First-principles data

We ran hybrid DFT (HSE06) on Sn2GeS5Se [P3m1, no. 156] (on the lattice of Sn2PtS5Se) and found that its theoretical smallest direct gap is 1.347 eV.